Calculated properties

transition-state theory on r²SCAN+rVV10 predicts that the reaction O-[C5H15N2Si]* + Hf(NMe2)4 → O-Hf(NMe2)3* + [C5H15N2Si]NMe2 (Hf(NMe2)4 = tetrakis(dimethylamido)hafnium) at a full inhibitor layer of tris(dimethylamino)(methyl)silane (bound by SiMe(NMe2)3 + H* → SiC5H15N2* + C2H7N; 1.4 per nm²) on amorphous SiO2 with 4.1 OH per nm² (1.45 nm² cell, gas at 10 Pa) (remark: not checked against measurements; from a constrained structure, not a true saddle; one patch of a glass that a learned potential made; the separated products may be too high; the slab has a lower form; the true top may be higher; with estimated vibrations) has a log10 of the net rate per site in s⁻¹ at 150 °C, for this reaction in the absence of competing ones of -13.5, a log10 of the net rate per site in s⁻¹ at 250 °C, for this reaction in the absence of competing ones of -12.0 and a log10 of the net rate per site in s⁻¹ at 350 °C, for this reaction in the absence of competing ones of -11.0.

transition-state theory on HSE06-D3(BJ)//r²SCAN+rVV10 predicts that the reaction N-H* + HfCp(NMe2)3 → N-Hf(C5H5)(NMe2)2* + HNMe2 (HfCp(NMe2)3 = (cyclopentadienyl)tris(dimethylamido)hafnium) at a full inhibitor layer of methanesulfonic acid (bound by MeSO3H + NH2* → CH3SO3* + NH3; 3.4 per nm²) on amorphous Si₃N₄ with 4.3 NH₂ and 4.3 NH per 100 Å² of surface (1.16 nm² surface unit cell, gas-phase pressure of 10 Pa) (remark: not checked against measurements; a spectator ligand has slipped on or left its metal; from a constrained structure, not a true saddle; its edge-sharing tetrahedra may be unusually reactive; one patch of a glass that a learned potential made; the slab has a lower form; with estimated vibrations) has a log10 of the net rate per site in s⁻¹ at 150 °C, for this reaction in the absence of competing ones of -26.2, a log10 of the net rate per site in s⁻¹ at 250 °C, for this reaction in the absence of competing ones of -22.0 and a log10 of the net rate per site in s⁻¹ at 350 °C, for this reaction in the absence of competing ones of -19.1.

transition-state theory on r²SCAN+rVV10 predicts that the reaction [C4H10O3P]H* + Hf(NEtMe)4 → [C4H10O3P]Hf(NEtMe)3* + HNEtMe (Hf(NEtMe)4 = tetrakis(ethylmethylamido)hafnium) at a full inhibitor layer of butylphosphonic acid (bound by BuPO3H2 + OH* → PC4H10O3* + H2O; 3.3 per nm²) on amorphous HfO2 with 6.7 OH per nm² (1.19 nm² cell, gas at 10 Pa) (remark: not checked against measurements; from a constrained structure, not a true saddle; one patch of a glass that a learned potential made; with estimated vibrations) has a log10 of the net rate per site in s⁻¹ at 150 °C, for this reaction in the absence of competing ones of -4.7, a log10 of the net rate per site in s⁻¹ at 250 °C, for this reaction in the absence of competing ones of -5.1 and a log10 of the net rate per site in s⁻¹ at 350 °C, for this reaction in the absence of competing ones of -5.5.

transition-state theory on rev-vdW-DF2//r²SCAN+rVV10 predicts that the reaction Ru(EtCp)2 → C14H17Ru* + H* (by C-H scission, on the surface's metal atoms; Ru(EtCp)2 = bis(ethylcyclopentadienyl)ruthenium) at a full inhibitor layer of hexafluoroacetylacetone (enol) (bound by Hhfac → C5HO2F6* + ½ H2; 2.8 per nm²) on TiN(100) (clean surface) (1.78 nm² surface unit cell, gas-phase pressure of 10 Pa) (remark: not checked against measurements; from a constrained structure, not a true saddle; its electronic state is in doubt; the final products' energy is unknown; with estimated vibrations) has a log10 of the net rate per site in s⁻¹ at 150 °C, for this reaction in the absence of competing ones of -36.6, a log10 of the net rate per site in s⁻¹ at 250 °C, for this reaction in the absence of competing ones of -29.8 and a log10 of the net rate per site in s⁻¹ at 350 °C, for this reaction in the absence of competing ones of -25.1.

transition-state theory on optB88-vdW//r²SCAN+rVV10 predicts that the reaction GaMe3 → C3H8Ga* + H* (by C-H scission; GaMe3 = trimethylgallium) on clean Mo(110) (1.12 nm² surface unit cell, gas-phase pressure of 10 Pa) (remark: r2SCAN+rVV10 missed its lab check on sticking probabilities; a lower, reacted state exists; assumes that the H is carried off; with estimated vibrations) has a log10 of the net rate per site in s⁻¹ at 150 °C, for this reaction in the absence of competing ones of 4.4, a log10 of the net rate per site in s⁻¹ at 250 °C, for this reaction in the absence of competing ones of 4.3, a log10 of the net rate per site in s⁻¹ at 350 °C, for this reaction in the absence of competing ones of 4.3 and a log10 of the net rate per site in s⁻¹ at 450 °C, for this reaction in the absence of competing ones of 4.3.

transition-state theory on r²SCAN+rVV10 predicts that the reaction Hf(NMe2)4 → C8H23HfN4* + H* (by C-H scission; Hf(NMe2)4 = tetrakis(dimethylamido)hafnium) at a full inhibitor layer of benzaldehyde (bound by benzaldehyde → C7H5O* + ½ H2; 2.0 per nm²) on bare W(110) (1.48 nm² cell, gas at 10 Pa) (remark: not checked against measurements; assumes that the H is carried off; with estimated vibrations) has a log10 of the net rate per site in s⁻¹ at 150 °C, for this reaction in the absence of competing ones of -0.3, a log10 of the net rate per site in s⁻¹ at 250 °C, for this reaction in the absence of competing ones of -1.5 and a log10 of the net rate per site in s⁻¹ at 350 °C, for this reaction in the absence of competing ones of -2.4.

transition-state theory on r²SCAN+rVV10 gives the reaction Ru(EtCp)2 → C14H17Ru* + H* (by C-H scission; Ru(EtCp)2 = bis(ethylcyclopentadienyl)ruthenium) at a full inhibitor layer of HCOOH (bound by HCOOH → CHO2* + ½ H2; 6.7 per nm²), less one molecule per cell, on clean Cu(111) (1.48 nm² surface unit cell, gas-phase pressure of 10 Pa) (remark: not checked against measurements; an unconfirmed saddle; assumes that the H is carried off; with estimated vibrations) a log10 of the net rate per site in s⁻¹ at 150 °C, for this reaction in the absence of competing ones of -8.3, a log10 of the net rate per site in s⁻¹ at 250 °C, for this reaction in the absence of competing ones of -6.8 and a log10 of the net rate per site in s⁻¹ at 350 °C, for this reaction in the absence of competing ones of -5.8.

transition-state theory on optB88-vdW//r²SCAN+rVV10 predicts that the reaction O-H* + AlMe2(OiPr) → O-AlMe2* + iPrOH (AlMe2(OiPr) = isopropoxodimethylaluminium) at a full inhibitor layer of aniline (bound by aniline + OH* → C6H6N* + H2O; 4.5 per nm²), less one molecule per cell, on amorphous Al₂O₃ with 7.2 OH/nm² (1.11 nm² surface unit cell, gas-phase pressure of 10 Pa) (remark: not checked against measurements; an unconfirmed saddle; one patch of a glass that a learned potential made; the slab has a lower form; with estimated vibrations) has a log10 of the net rate per site in s⁻¹ at 150 °C, for this reaction in the absence of competing ones of -3.4, a log10 of the net rate per site in s⁻¹ at 250 °C, for this reaction in the absence of competing ones of -3.9 and a log10 of the net rate per site in s⁻¹ at 350 °C, for this reaction in the absence of competing ones of -4.2.

transition-state theory on rev-vdW-DF2//r²SCAN+rVV10 gives the reaction Ru(tmm)(CO)3 → Ru(tmm)(CO)2* + CO* (Ru(tmm)(CO)3 = tricarbonyl(trimethylenemethane)ruthenium) at a full inhibitor layer of (dimethylamino)trimethylsilane (bound by SiMe3(NMe2) → SiC5H14N* + ½ H2; 1.9 per nm²), less one molecule per cell, on clean Ru(0001) (1.57 nm² surface unit cell, gas-phase pressure of 10 Pa) (remark: not checked against measurements; no saddle was found; the product can fall back, so it assumes a further step that takes 1 s; the products lie above the transition state; with estimated vibrations) a log10 of the net rate per site in s⁻¹ at 150 °C, for this reaction in the absence of competing ones of -4.1, a log10 of the net rate per site in s⁻¹ at 250 °C, for this reaction in the absence of competing ones of -3.3 and a log10 of the net rate per site in s⁻¹ at 350 °C, for this reaction in the absence of competing ones of -2.8.

transition-state theory on optB88-vdW//r²SCAN+rVV10 predicts that the reaction O-H* + Hf(MeCp)2Me2 → O-Hf(MeCp)Me2* + MeCpH (Hf(MeCp)2Me2 = dimethylbis(methylcyclopentadienyl)hafnium) on amorphous Ta₂O₅ with 4.7 OH/nm² (1.27 nm² surface unit cell, gas-phase pressure of 10 Pa) (remark: r2SCAN+rVV10 missed its lab check on sticking probabilities; one patch of a glass that a learned potential made; the slab has a lower form; with estimated vibrations) has a log10 of the net rate per site in s⁻¹ at 150 °C, for this reaction in the absence of competing ones of -2.1, a log10 of the net rate per site in s⁻¹ at 250 °C, for this reaction in the absence of competing ones of 0.1, a log10 of the net rate per site in s⁻¹ at 350 °C, for this reaction in the absence of competing ones of -0.1 and a log10 of the net rate per site in s⁻¹ at 450 °C, for this reaction in the absence of competing ones of -0.4.

transition-state theory on r²SCAN+rVV10 predicts that the reaction N-H* + SiMe3(NMe2) → N-SiMe3* + HNMe2 (SiMe3(NMe2) = (dimethylamino)trimethylsilane) on AlN(0001) with 0.75 ML NH₂ + 0.25 ML NH₃ on the surface Al atoms (1.00 nm² surface unit cell, gas-phase pressure of 10 Pa) (remark: this method missed its lab check on sticking probabilities; a lower path may exist; the polar slab has an unscreened field) has a log10 of the net rate per site in s⁻¹ at 150 °C, for this reaction in the absence of competing ones of -29.3, a log10 of the net rate per site in s⁻¹ at 250 °C, for this reaction in the absence of competing ones of -24.3, a log10 of the net rate per site in s⁻¹ at 350 °C, for this reaction in the absence of competing ones of -20.9 and a log10 of the net rate per site in s⁻¹ at 450 °C, for this reaction in the absence of competing ones of -18.5.

transition-state theory on r²SCAN+rVV10 gives the reaction O-H* + HfCp(OMe)3 → O-Hf(OMe)3* + CpH (HfCp(OMe)3 = (cyclopentadienyl)trimethoxohafnium) on hydroxylated m-ZrO₂(1̄11) with 4.5 bridging OH/nm² (1.33 nm² surface unit cell, gas-phase pressure of 10 Pa) (remark: this method missed its lab check on sticking probabilities; includes a rearrangement of the surface) a log10 of the net rate per site in s⁻¹ at 150 °C, for this reaction in the absence of competing ones of 4.1, a log10 of the net rate per site in s⁻¹ at 250 °C, for this reaction in the absence of competing ones of 4.1, a log10 of the net rate per site in s⁻¹ at 350 °C, for this reaction in the absence of competing ones of 4.1 and a log10 of the net rate per site in s⁻¹ at 450 °C, for this reaction in the absence of competing ones of 4.0.

transition-state theory on rev-vdW-DF2//r²SCAN+rVV10 predicts that the reaction O-H* + MoCl5 → O-MoCl4* + HCl at a full inhibitor layer of trimethoxy(propyl)silane (bound by Si(nPr)(OMe)3 + H* → SiC5H13O2* + CH4O; 2.0 per nm²), less one molecule per cell, on amorphous TiO₂ with 4.1 OH/nm² (1.46 nm² surface unit cell, gas-phase pressure of 10 Pa) (remark: not checked against measurements; one patch of a glass that a learned potential made; with estimated vibrations) has a log10 of the net rate per site in s⁻¹ at 250 °C, for this reaction in the absence of competing ones of 1.4, a log10 of the net rate per site in s⁻¹ at 400 °C, for this reaction in the absence of competing ones of 0.9 and a log10 of the net rate per site in s⁻¹ at 550 °C, for this reaction in the absence of competing ones of 0.6.

transition-state theory on rev-vdW-DF2//r²SCAN+rVV10 predicts that the reaction O-H* + MoO2Cl2 → O-MoO2Cl* + HCl at a full inhibitor layer of acetic acid (bound by AcOH + OH* → C2H3O2* + H2O; 3.4 per nm²), less one molecule per cell, on W native oxide, modeled as a-WO₃ with 4.1 OH/nm² (1.46 nm² surface unit cell, gas-phase pressure of 10 Pa) (remark: not checked against measurements; a structure isn't fully relaxed; one patch of a glass that a learned potential made; with estimated vibrations) has a log10 of the net rate per site in s⁻¹ at 250 °C, for this reaction in the absence of competing ones of -2.7, a log10 of the net rate per site in s⁻¹ at 400 °C, for this reaction in the absence of competing ones of -2.2 and a log10 of the net rate per site in s⁻¹ at 550 °C, for this reaction in the absence of competing ones of -1.8.